Calculated properties

r2SCAN+U run on quadruple perovskite GdCu3Mn4O12 finished: nearest neighbours (Mn–O) = 1.92 Å, nearest neighbours (Cu–O) = 1.96 Å, nearest neighbours (Gd–O) = 2.53 Å
r2SCAN+rVV10 run on tetragonal CsAuI3 perovskite (I4/mmm, No. 139) finished: hole mass (in the ab plane) = 0.13 m_e, hole mass (along c) = 2.3 m_e
r2SCAN+U run on CaCrP2O7 (P-1) finished: computed least direct gap = 2.88 eV
r²SCAN run on Ba4PtSi3 (Pmm2, No. 25) finished: permittivity at 633 nm (ε1) = 4.7, permittivity at 633 nm (ε2) = 11
r2SCAN+rVV10 shifted to the HSE06 gap run on C10H8Er2N4O14S (C2/c, No. 15) finished: refractive index at long wavelengths = 1.72, electronic permittivity = 2.95, refractive index at 589 nm = 1.75, birefringence at long wavelengths = 0.262, birefringence at 589 nm = 0.291, Abbe number = 29
r2SCAN+rVV10 run on CsNa2Pu2Br7 (I4/mmm, No. 139) finished: sizes of spin moments (with spin-orbit coupling, Pu) = 5.29 μB, net spin moment (with spin-orbit coupling) = 11.72 μB per formula unit
r2SCAN+rVV10 run on YBiTe3 (P2_1/m, No. 11) finished: energy above hull = 32 meV/atom, cohesive energy = 3.82 eV/atom, density = 6.29 g/cm³, formation energy with spin-orbit coupling = -0.897 eV/atom; vs lab value: YBiTe3 (Bi2Te2S type, R-3m): density = 6.78 g/cm³ (directly measured density)
r²SCAN run on barium zinc orthosilicate (BaZnSiO4) (Cm, No. 8) finished: nearest neighbours (Si–O) = 1.63 Å, nearest neighbours (Zn–O) = 1.92 Å, nearest neighbours (Ba–O) = 2.59 Å
r2SCAN+rVV10 run on NaLa2PaSe6 (R3, No. 146) finished: hole mass (in the ab plane) = 6.1 m_e, hole mass (along c) = 5.7 m_e
r²SCAN run on Sr2Ag3Zn2 (C2/m, No. 12) finished: states at the Fermi level per eV per atom of its element (Sr 4d) = 0.70, states at the Fermi level per eV per atom of its element (Ag 4d) = 0.036, states at the Fermi level per eV per atom of its element (Zn 3d) = 0.006
r²SCAN run on Sc3MgNi4 (R-3m, No. 166) finished: interband ε2 (0.5 eV) = 74, interband ε2 (0.75 eV) = 24, interband ε2 (1 eV) = 11, interband ε2 (1.25 eV) = 10, interband ε2 (1.5 eV) = 7.7, interband ε2 (2 eV) = 7.4
r²SCAN run on Y2Mg3Zn2 (C2/m, No. 12) finished: states at the Fermi level per eV per atom of its element (Y 4d) = 1.47, states at the Fermi level per eV per atom of its element (Zn 3d) = 0.012
r2SCAN+rVV10 run on Tl3Pu2SbSe6 (C2/m, No. 12) finished: computed band gap = 0.71 eV
r²SCAN run on BaPdGe2 (R-3m) finished: mean interband ε2 from 800 to 2500 nm = 19
r²SCAN run on Pd6Ag2Sn (C2/m) finished: states at Fermi level with spin-orbit coupling = 0.37 per eV per atom
r²SCAN run on Y6Zn5Sn (Immm, No. 71) finished: interband ε2 (0.5 eV) = 29, interband ε2 (0.75 eV) = 11, interband ε2 (1 eV) = 14, interband ε2 (1.25 eV) = 26, interband ε2 (1.5 eV) = 27, interband ε2 (2 eV) = 22
HSE run on ZnFeSi2O6 (C2/c, No. 15) finished: computed least direct gap = 3.20 eV
r²SCAN run on MoMnPt6 (P4/mmm, No. 123) finished: permittivity at 633 nm (ε1) = -2.0, permittivity at 633 nm (ε2) = 39
r²SCAN run on CuCoPdS4 (Imma) finished: field gradient Vzz (Cu) = -0.16 ×10²¹ V/m², field gradient's asymmetry (Cu) = 0.83, quadrupole coupling size (Cu) = 0.830 MHz, highest NQR line (Cu) = 0.460 MHz, field gradient Vzz (Co) = -2.97 ×10²¹ V/m², field gradient's asymmetry (Co) = 0.24
r2SCAN+rVV10 run on Ba2CaAg3Sb4 (P-4m2, No. 115), 121Sb Mössbauer spectrum finished: mean isomer shift against InSb = -0.11 mm/s
r²SCAN run on V11CrB8 (P2/m, No. 10) finished: colour CIELAB (L*) = 78, colour CIELAB (a*) = 2, colour CIELAB (b*) = 0.00, colour CIELAB (C*) = 2
r2SCAN+rVV10 run on alpha-AuSe (C2/m) finished: states at the Fermi level per eV per atom of its element (Au 5d) = 0.044, states at the Fermi level per eV per atom of its element (Se 4p) = 0.14
r²SCAN run on RhGa2Al6 (P-62m, No. 189) finished: permittivity at 633 nm (ε1) = -2.0, permittivity at 633 nm (ε2) = 51
r²SCAN run on La3CO2 (P-3m1, No. 164) finished: interband ε2 (0.5 eV) = 28, interband ε2 (0.75 eV) = 11, interband ε2 (1 eV) = 3.5, interband ε2 (1.25 eV) = 3.2, interband ε2 (1.5 eV) = 3.2, interband ε2 (2 eV) = 3.6
r²SCAN run on Th3AgC (Cmcm, No. 63) finished: volume = 25.0 Å³/atom
r²SCAN run on Y2Mg3Fe2 (Cmmm, No. 65) finished: states at the Fermi level = 0.58 per eV per atom
r²SCAN run on NdNiP (P6_3/mmc, No. 194) finished: unscreened plasma energy of free electrons = 3.14 eV, least unscreened plasma energy over polarisations = 2.06 eV, lowest plasmon = 16.08 eV, sunlight absorbed by an opaque piece = 54 %, daylight through a 10 nm film = 44 %, width of hyperbolic range = 0.00 eV
r²SCAN run on Sc2Mg2Ru (I4/mmm, No. 139) finished: absorption of a small sphere in water (400 to 700 nm) = 17 μm²/μm³, absorption of a small sphere in water (700 to 1350 nm) = 4.8 μm²/μm³
r²SCAN run on ordered LaIn0.5Al1.5 (Fmmm, No. 69) finished: permittivity at 633 nm (ε1) = 3.7, permittivity at 633 nm (ε2) = 16
r²SCAN run on LaHfTa3O11 (C2) finished: electron mass (at 3° from [101]) = 3.2 m_e, electron mass (at 29° from a) = 7.5 m_e, electron mass (along b) = 24 m_e
r2SCAN+rVV10 run on arsenic dioxide (AsO2) (P-1, No. 2) finished: electrons per atom (filled shells, As 4s) = 1.0, band centre from the valence band top (filled shells, As 4s) = -7.82 eV, electrons per atom (filled shells, As 4p) = 1.4, band centre from the valence band top (filled shells, As 4p) = -4.70 eV, electrons per atom (filled shells, O 2p) = 4.9, band centre from the valence band top (filled shells, O 2p) = -3.14 eV
r²SCAN run on TmCuSb2 (P4/nmm, No. 129) finished: permittivity at 633 nm (ε1) = 5.5, permittivity at 633 nm (ε2) = 17